Calculated properties

diamond(111):H at one monolayer, one H bonded to each outermost C atom, etch step (*C)3CH + H(g) → (*C)2CH2 + *C• (H• breaking the C-C back bond), simulation cell of 0.88 nm² by r²SCAN+rVV10 (remark: charges from the smooth valence density) => Bader charge of the reacting H atom at the transition state -0.05 e